RPBE predicts that atomic H adsorbed on bare C54-TiSi2(001) (coverage 0.64 per nm²) (remark: the thin slab distorts; the surface is metastable, as it has a lower form) has a d_min(H_ads-Ti_surf) of 2.02 Å. r2SCAN+rVV10 gives SiH4 adsorbed on bare anatase TiO2(101) (coverage 0.86 per nm², intact) a d_min(H_ads-Ti_surf) of 2.25 Å and a maximum adsorption-induced Si–H bond length change of 0.016 Å.